Simulation summary

compound; case; theory; remark; energy cost of removal at the easiest site found, with any ligands abstracted from the surface [eV]
H-terminated Ge(111) (one H per top Ge) with 1.6 O per nm² adsorbed; removal of one surface atom as GeO(g), surface area of 1.25 nm² per cell; r2SCAN+rVV10; "not checked against measurements; an upper bound"; 4.27